Relaxed structures from a DFT study of Ru substituting for Co at the Σ3 (112)[1-10] symmetric tilt grain boundary in fluorite CoSi2

They can include metastable forms and reference structures, such as a clean host or a free molecule. Learned potentials proposed many of the starting structures, and made any amorphous part.

A slab (Co65RuSi132), relaxed in r2SCAN with the first 27 atoms held:
198
Lattice="11.276 0 0 0 9.2068 0 0 0 36.63" pbc="T T F"
Si 0.942 2.056 15.955
Si 4.701 2.056 15.955
Si 8.459 2.056 15.955
Co 0.942 4.343 16.138
Co 4.701 4.343 16.138
Co 8.459 4.343 16.138
Si 0.942 6.712 16.061
Si 4.701 6.712 16.061
Si 8.459 6.712 16.061
Si 2.821 5.323 17.182
Si 6.58 5.323 17.182
Si 10.339 5.323 17.182
Co 2.821 7.716 17.198
Co 6.58 7.716 17.198
Co 10.339 7.716 17.198
Si 2.821 0.9 17.333
Si 6.58 0.9 17.333
Si 10.339 0.9 17.333
Si 0.942 2.677 18.299
Si 4.701 2.677 18.299
Si 8.459 2.677 18.299
Co 0.942 4.953 18.475
Co 4.701 4.953 18.475
Co 8.459 4.953 18.475
Si 0.942 7.269 18.515
Si 4.701 7.269 18.515
Si 8.459 7.269 18.515
Si 2.824 7.15 6.196
Co 6.722 4.221 6.442
Co 10.203 4.221 6.442
Si 6.631 6.495 6.483
Si 10.293 6.495 6.483
Si 0.731 4.99 7.355
Si 4.917 4.99 7.356
Co 0.938 7.328 7.365
Co 4.711 7.327 7.364
Co 8.462 7.363 7.394
Si 0.931 0.408 7.517
Si 4.715 0.408 7.516
Si 8.46 0.426 7.501
Si 8.463 5.058 7.493
Ru 2.823 5.622 8.195
Co 2.823 1.196 8.499
Co 6.585 1.248 8.459
Co 10.337 1.248 8.458
Si 2.825 8.191 8.478
Si 6.586 8.153 8.462
Si 10.338 8.153 8.462
Si 2.822 3.333 8.574
Si 6.597 3.494 8.558
Si 10.324 3.494 8.559
Si 0.93 1.971 9.612
Si 4.716 1.971 9.611
Si 8.461 1.983 9.607
Co 0.961 4.303 9.586
Co 4.686 4.303 9.586
Co 8.461 4.291 9.647
Si 0.844 6.603 9.558
Si 4.805 6.604 9.558
Si 8.461 6.587 9.561
Co 2.825 7.246 10.55
Si 6.589 0.463 10.636
Si 10.334 0.463 10.635
Co 6.604 7.361 10.642
Co 10.319 7.361 10.641
Si 2.823 0.41 10.652
Si 6.573 5.038 10.685
Si 10.35 5.038 10.684
Si 2.823 4.953 10.761
Si 0.957 8.094 11.704
Si 4.69 8.094 11.704
Si 8.462 8.128 11.734
Co 0.951 1.177 11.764
Co 4.694 1.178 11.764
Co 8.461 1.206 11.773
Si 0.94 3.485 11.761
Si 4.703 3.485 11.761
Si 8.459 3.494 11.791
Si 2.822 6.544 12.787
Si 6.581 6.558 12.807
Si 10.337 6.558 12.806
Si 2.822 1.945 12.872
Si 6.574 1.951 12.864
Si 10.348 1.95 12.865
Co 2.821 4.229 12.895
Co 10.347 4.25 12.858
Co 6.572 4.25 12.859
Si 0.943 0.434 13.915
Si 4.7 0.434 13.915
Si 8.459 0.439 13.918
Si 0.946 5.033 13.929
Si 4.698 5.034 13.929
Si 8.46 5.035 13.922
Co 0.952 7.326 13.871
Co 4.691 7.326 13.871
Co 8.46 7.33 13.89
Si 2.823 8.104 14.909
Si 6.574 8.105 14.905
Si 10.347 8.105 14.905
Si 2.821 3.567 15.042
Si 6.579 3.575 15.022
Si 10.339 3.575 15.022
Co 2.821 1.172 15.103
Co 6.579 1.178 15.099
Co 10.34 1.177 15.099
Co 2.821 1.87 19.336
Co 6.58 1.87 19.337
Co 10.339 1.87 19.337
Si 2.821 8.742 19.429
Si 6.58 8.742 19.43
Si 10.338 8.742 19.43
Si 2.821 4.194 19.542
Si 6.58 4.194 19.542
Si 10.338 4.194 19.542
Si 0.942 1.15 20.529
Si 4.701 1.15 20.529
Si 8.46 1.15 20.529
Si 0.942 5.737 20.592
Si 4.701 5.737 20.592
Si 8.459 5.737 20.592
Co 0.941 8.073 20.587
Co 4.7 8.073 20.587
Co 8.459 8.073 20.586
Si 2.822 2.649 21.592
Si 6.581 2.649 21.592
Si 10.339 2.649 21.592
Co 2.821 4.969 21.675
Co 6.579 4.968 21.675
Co 10.338 4.968 21.675
Si 2.821 7.274 21.682
Si 6.579 7.274 21.682
Si 10.338 7.274 21.681
Co 0.942 1.907 22.687
Co 4.701 1.907 22.687
Co 8.46 1.906 22.688
Si 0.941 4.2 22.745
Si 4.699 4.2 22.745
Si 8.458 4.199 22.745
Si 0.942 8.815 22.756
Si 4.701 8.815 22.756
Si 8.46 8.815 22.756
Si 2.82 1.15 23.8
Si 6.579 1.15 23.8
Si 10.338 1.15 23.8
Si 2.823 5.741 23.841
Si 6.582 5.741 23.841
Si 10.341 5.741 23.841
Co 2.821 8.051 23.846
Co 6.58 8.051 23.846
Co 10.338 8.051 23.846
Si 0.944 2.664 24.878
Si 4.702 2.664 24.878
Si 8.461 2.664 24.878
Co 0.945 4.959 24.911
Co 4.703 4.959 24.911
Co 8.462 4.959 24.91
Si 0.941 7.261 24.913
Si 4.7 7.261 24.913
Si 8.459 7.261 24.913
Co 2.823 1.896 25.983
Co 6.581 1.896 25.983
Co 10.34 1.896 25.983
Si 2.823 4.206 26.006
Si 6.582 4.206 26.006
Si 10.34 4.206 26.006
Si 2.821 8.799 26.011
Si 6.58 8.799 26.011
Si 10.339 8.799 26.011
Si 0.943 1.147 27.055
Si 4.701 1.147 27.055
Si 8.46 1.147 27.055
Si 0.946 5.724 27.058
Si 4.705 5.724 27.058
Si 8.463 5.724 27.057
Co 0.94 8.025 27.099
Co 4.699 8.025 27.099
Co 8.457 8.025 27.098
Si 2.825 2.689 28.141
Si 6.584 2.689 28.141
Si 10.342 2.689 28.141
Co 2.825 4.996 28.183
Co 6.584 4.996 28.183
Co 10.342 4.996 28.183
Si 2.819 7.237 28.188
Si 6.578 7.237 28.189
Si 10.336 7.237 28.188
Si 0.945 4.147 29.14
Si 4.704 4.147 29.14
Si 8.463 4.146 29.14
Si 0.949 8.86 29.145
Si 4.708 8.86 29.145
Si 8.466 8.859 29.145
Co 0.947 1.88 29.246
Co 4.706 1.88 29.246
Co 8.464 1.879 29.246
Si 2.827 1.115 30.135
Si 6.585 1.116 30.135
Si 10.345 1.115 30.135

A slab (Co65RuSi132), relaxed in r2SCAN with the first 27 atoms held:
198
Lattice="11.276 0 0 0 9.2068 0 0 0 36.63" pbc="T T F"
Si 0.942 2.056 15.955
Si 4.701 2.056 15.955
Si 8.459 2.056 15.955
Co 0.942 4.343 16.138
Co 4.701 4.343 16.138
Co 8.459 4.343 16.138
Si 0.942 6.712 16.061
Si 4.701 6.712 16.061
Si 8.459 6.712 16.061
Si 2.821 5.323 17.182
Si 6.58 5.323 17.182
Si 10.339 5.323 17.182
Co 2.821 7.716 17.198
Co 6.58 7.716 17.198
Co 10.339 7.716 17.198
Si 2.821 0.9 17.333
Si 6.58 0.9 17.333
Si 10.339 0.9 17.333
Si 0.942 2.677 18.299
Si 4.701 2.677 18.299
Si 8.459 2.677 18.299
Co 0.942 4.953 18.475
Co 4.701 4.953 18.475
Co 8.459 4.953 18.475
Si 0.942 7.269 18.515
Si 4.701 7.269 18.515
Si 8.459 7.269 18.515
Ru 2.832 4.043 6.374
Co 6.596 4.145 6.495
Co 10.345 4.145 6.495
Si 2.829 6.371 6.516
Si 6.58 6.381 6.54
Si 10.354 6.381 6.54
Si 0.952 4.953 7.442
Si 4.71 4.953 7.441
Si 8.469 4.958 7.437
Co 0.956 7.267 7.412
Co 4.703 7.266 7.412
Co 8.467 7.266 7.406
Si 0.948 0.355 7.499
Si 4.702 0.356 7.5
Si 8.464 0.352 7.503
Co 2.826 1.188 8.458
Co 6.587 1.195 8.453
Co 10.342 1.196 8.454
Si 2.829 8.088 8.478
Si 6.588 8.096 8.472
Si 10.347 8.096 8.472
Si 2.824 3.448 8.596
Si 6.578 3.446 8.584
Si 10.345 3.446 8.584
Si 0.949 1.936 9.588
Si 4.705 1.936 9.587
Si 8.464 1.936 9.589
Co 0.943 4.245 9.642
Co 4.709 4.245 9.642
Co 8.463 4.244 9.631
Si 0.948 6.536 9.572
Si 4.701 6.536 9.572
Si 8.463 6.539 9.57
Si 2.824 0.432 10.636
Si 6.583 0.434 10.633
Si 10.342 0.434 10.633
Co 2.825 7.327 10.643
Co 6.584 7.327 10.637
Co 10.343 7.327 10.637
Si 2.827 5.025 10.682
Si 6.589 5.027 10.681
Si 10.34 5.026 10.681
Si 0.945 8.099 11.716
Si 4.706 8.1 11.716
Si 8.464 8.099 11.715
Co 0.945 1.181 11.766
Co 4.704 1.181 11.765
Co 8.463 1.18 11.765
Si 0.942 3.474 11.797
Si 4.7 3.474 11.797
Si 8.46 3.475 11.79
Si 2.821 6.551 12.813
Si 6.579 6.552 12.811
Si 10.338 6.552 12.811
Si 2.824 1.943 12.86
Si 6.584 1.944 12.858
Si 10.341 1.944 12.858
Co 2.822 4.244 12.865
Co 6.582 4.245 12.863
Co 10.338 4.245 12.864
Si 0.942 0.433 13.914
Si 4.7 0.433 13.914
Si 8.459 0.433 13.913
Si 0.943 5.035 13.927
Si 4.703 5.035 13.927
Si 8.46 5.036 13.927
Co 0.942 7.329 13.887
Co 4.701 7.328 13.887
Co 8.459 7.329 13.886
Si 2.822 8.108 14.909
Si 6.581 8.108 14.909
Si 10.339 8.108 14.909
Si 2.821 3.574 15.026
Si 6.58 3.575 15.025
Si 10.338 3.575 15.026
Co 2.822 1.181 15.096
Co 6.58 1.181 15.096
Co 10.339 1.182 15.096
Co 2.821 1.869 19.336
Co 6.58 1.869 19.336
Co 10.338 1.869 19.336
Si 2.821 8.741 19.431
Si 6.58 8.741 19.431
Si 10.338 8.741 19.43
Si 2.821 4.193 19.542
Si 6.58 4.193 19.542
Si 10.338 4.193 19.542
Si 0.942 1.147 20.529
Si 4.701 1.147 20.529
Si 8.459 1.147 20.529
Si 0.942 5.734 20.593
Si 4.701 5.734 20.593
Si 8.459 5.734 20.593
Co 0.942 8.07 20.587
Co 4.7 8.07 20.587
Co 8.459 8.07 20.587
Si 2.822 2.645 21.592
Si 6.581 2.645 21.592
Si 10.339 2.645 21.592
Co 2.821 4.964 21.676
Co 6.579 4.964 21.676
Co 10.338 4.964 21.676
Si 2.821 7.269 21.681
Si 6.579 7.269 21.681
Si 10.338 7.269 21.681
Co 0.942 1.9 22.688
Co 4.701 1.9 22.688
Co 8.46 1.9 22.688
Si 0.941 4.193 22.745
Si 4.699 4.193 22.745
Si 8.458 4.193 22.744
Si 0.943 8.809 22.756
Si 4.701 8.809 22.756
Si 8.46 8.809 22.756
Si 2.82 1.143 23.799
Si 6.579 1.143 23.799
Si 10.337 1.143 23.799
Si 2.823 5.734 23.842
Si 6.582 5.734 23.842
Si 10.341 5.734 23.842
Co 2.821 8.044 23.846
Co 6.58 8.044 23.846
Co 10.338 8.044 23.846
Si 0.944 2.656 24.879
Si 4.702 2.656 24.879
Si 8.461 2.656 24.879
Co 0.944 4.951 24.911
Co 4.703 4.951 24.911
Co 8.462 4.951 24.911
Si 0.941 7.253 24.913
Si 4.7 7.253 24.913
Si 8.459 7.253 24.912
Co 2.823 1.887 25.983
Co 6.581 1.887 25.983
Co 10.34 1.887 25.983
Si 2.823 4.196 26.006
Si 6.582 4.196 26.006
Si 10.34 4.196 26.006
Si 2.821 8.79 26.012
Si 6.58 8.79 26.011
Si 10.339 8.79 26.011
Si 0.943 1.137 27.055
Si 4.701 1.137 27.055
Si 8.46 1.137 27.055
Si 0.946 5.714 27.058
Si 4.705 5.714 27.058
Si 8.463 5.714 27.058
Co 0.94 8.015 27.099
Co 4.699 8.015 27.099
Co 8.457 8.015 27.097
Si 2.825 2.679 28.141
Si 6.584 2.679 28.141
Si 10.342 2.679 28.141
Co 2.825 4.985 28.183
Co 6.584 4.985 28.183
Co 10.342 4.985 28.183
Si 2.819 7.227 28.187
Si 6.578 7.227 28.188
Si 10.336 7.227 28.188
Si 0.945 4.136 29.139
Si 4.704 4.136 29.139
Si 8.463 4.136 29.139
Si 0.949 8.849 29.145
Si 4.707 8.849 29.145
Si 8.466 8.848 29.145
Co 0.947 1.87 29.245
Co 4.705 1.869 29.245
Co 8.464 1.868 29.245
Si 2.827 1.104 30.135
Si 6.585 1.104 30.135
Si 10.344 1.104 30.135

A slab (Co65RuSi132), relaxed in r2SCAN with the first 27 atoms held:
198
Lattice="11.276 0 0 0 9.2068 0 0 0 36.63" pbc="T T F"
Si 0.942 2.056 15.955
Si 4.701 2.056 15.955
Si 8.459 2.056 15.955
Co 0.942 4.343 16.138
Co 4.701 4.343 16.138
Co 8.459 4.343 16.138
Si 0.942 6.712 16.061
Si 4.701 6.712 16.061
Si 8.459 6.712 16.061
Si 2.821 5.323 17.182
Si 6.58 5.323 17.182
Si 10.339 5.323 17.182
Co 2.821 7.716 17.198
Co 6.58 7.716 17.198
Co 10.339 7.716 17.198
Si 2.821 0.9 17.333
Si 6.58 0.9 17.333
Si 10.339 0.9 17.333
Si 0.942 2.677 18.299
Si 4.701 2.677 18.299
Si 8.459 2.677 18.299
Co 0.942 4.953 18.475
Co 4.701 4.953 18.475
Co 8.459 4.953 18.475
Si 0.942 7.269 18.515
Si 4.701 7.269 18.515
Si 8.459 7.269 18.515
Co 2.831 4.141 6.496
Co 6.59 4.14 6.496
Co 10.348 4.141 6.496
Si 2.828 6.376 6.548
Si 6.587 6.376 6.549
Si 10.345 6.376 6.549
Si 0.951 4.948 7.436
Si 4.709 4.948 7.436
Si 8.468 4.948 7.436
Co 0.949 7.261 7.412
Co 4.707 7.261 7.412
Co 8.466 7.261 7.412
Si 0.946 0.347 7.507
Si 4.704 0.347 7.507
Si 8.463 0.347 7.507
Co 2.826 1.195 8.455
Co 6.584 1.195 8.455
Co 10.343 1.195 8.455
Si 2.828 8.094 8.473
Si 6.587 8.094 8.473
Si 10.345 8.094 8.473
Si 2.823 3.445 8.587
Si 6.582 3.445 8.587
Si 10.34 3.445 8.587
Si 0.947 1.936 9.59
Si 4.705 1.936 9.59
Si 8.464 1.936 9.59
Co 0.945 4.243 9.636
Co 4.704 4.243 9.636
Co 8.463 4.243 9.636
Si 0.945 6.536 9.575
Si 4.704 6.536 9.575
Si 8.462 6.536 9.575
Si 2.824 0.433 10.634
Si 6.583 0.433 10.634
Si 10.341 0.433 10.634
Co 2.825 7.326 10.638
Co 6.583 7.326 10.638
Co 10.342 7.326 10.638
Si 2.825 5.024 10.681
Si 6.584 5.024 10.681
Si 10.343 5.024 10.681
Si 0.946 8.099 11.716
Si 4.704 8.099 11.716
Si 8.463 8.099 11.716
Co 0.945 1.18 11.765
Co 4.703 1.18 11.765
Co 8.462 1.18 11.765
Si 0.942 3.475 11.793
Si 4.7 3.475 11.793
Si 8.459 3.475 11.793
Si 2.821 6.552 12.812
Si 6.579 6.552 12.812
Si 10.338 6.552 12.812
Si 2.824 1.944 12.859
Si 6.582 1.944 12.858
Si 10.341 1.944 12.858
Co 2.822 4.245 12.864
Co 6.58 4.245 12.864
Co 10.339 4.245 12.864
Si 0.942 0.433 13.914
Si 4.7 0.433 13.914
Si 8.459 0.433 13.914
Si 0.943 5.035 13.927
Si 4.702 5.035 13.927
Si 8.46 5.035 13.927
Co 0.942 7.329 13.887
Co 4.7 7.329 13.887
Co 8.459 7.329 13.887
Si 2.822 8.107 14.909
Si 6.581 8.108 14.909
Si 10.339 8.107 14.909
Si 2.821 3.574 15.026
Si 6.58 3.575 15.026
Si 10.338 3.574 15.026
Co 2.821 1.181 15.097
Co 6.58 1.181 15.096
Co 10.339 1.181 15.097
Co 2.821 1.869 19.336
Co 6.58 1.87 19.339
Co 10.339 1.869 19.336
Si 2.822 8.741 19.43
Si 6.58 8.741 19.429
Si 10.339 8.74 19.431
Si 2.821 4.191 19.541
Si 6.58 4.193 19.544
Si 10.338 4.191 19.541
Si 0.942 1.147 20.53
Si 4.7 1.148 20.532
Si 8.46 1.148 20.532
Si 0.942 5.732 20.593
Si 4.702 5.734 20.593
Si 8.459 5.733 20.593
Co 0.942 8.069 20.587
Co 4.702 8.07 20.586
Co 8.458 8.07 20.586
Si 2.82 2.644 21.592
Si 6.581 2.645 21.596
Si 10.341 2.643 21.592
Co 2.822 4.962 21.674
Co 6.58 4.963 21.68
Co 10.337 4.961 21.674
Si 2.822 7.267 21.678
Si 6.579 7.269 21.683
Si 10.337 7.268 21.678
Co 0.942 1.9 22.691
Co 4.697 1.902 22.693
Co 8.464 1.902 22.694
Si 0.941 4.191 22.741
Si 4.699 4.194 22.746
Si 8.459 4.194 22.746
Si 0.942 8.809 22.756
Si 4.704 8.81 22.755
Si 8.458 8.81 22.755
Si 2.818 1.143 23.812
Si 6.579 1.143 23.795
Si 10.341 1.143 23.812
Si 2.823 5.734 23.837
Si 6.582 5.736 23.846
Si 10.341 5.734 23.837
Co 2.826 8.045 23.839
Co 6.58 8.044 23.849
Co 10.334 8.045 23.84
Si 0.944 2.649 24.889
Si 4.692 2.657 24.884
Si 8.471 2.657 24.884
Co 0.945 4.943 24.903
Co 4.697 4.954 24.913
Co 8.468 4.955 24.914
Si 0.942 7.242 24.884
Si 4.699 7.256 24.919
Si 8.46 7.257 24.92
Co 2.811 1.883 26.005
Co 6.581 1.891 25.97
Co 10.352 1.884 26.005
Si 2.816 4.19 26.006
Si 6.582 4.203 25.994
Si 10.348 4.191 26.006
Si 2.826 8.79 26.006
Si 6.581 8.796 26.014
Si 10.334 8.791 26.006
Si 0.946 5.714 27.049
Co 0.94 8.017 27.04
Si 0.942 1.135 27.12
Si 4.702 1.137 27.058
Si 8.459 1.137 27.058
Si 4.697 5.721 27.059
Si 8.471 5.721 27.06
Co 4.696 8.021 27.113
Co 8.46 8.022 27.114
Si 6.584 2.712 28.104
Si 2.837 2.682 28.162
Si 10.332 2.683 28.162
Co 2.819 4.986 28.171
Co 6.583 5.007 28.169
Co 10.349 4.987 28.172
Si 2.809 7.224 28.197
Si 6.577 7.237 28.177
Si 10.345 7.225 28.198
Si 4.704 4.16 29.132
Si 8.462 4.161 29.133
Si 0.95 8.685 29.129
Co 4.747 1.912 29.214
Co 8.423 1.913 29.214
Si 0.946 4.165 29.183
Si 4.713 8.851 29.173
Si 8.459 8.854 29.173
Ru 0.947 1.764 29.512
Si 6.585 1.087 30.105
Si 3.015 1.086 30.247
Si 10.156 1.089 30.249
